Computed values

crystal	symmetry	system	functional	remark	direction-averaged optical dielectric constant	directionally averaged long-wavelength refractive index
Ga2AlPAs2	I-4m2	+3% axial strain in the [100] direction	DFT (PBEsol)	doubtful	11.46	3.385
Ag2ZnSnS4	Pc	-	r²SCAN+D3(BJ)-ATM	doubtful	6.554	2.560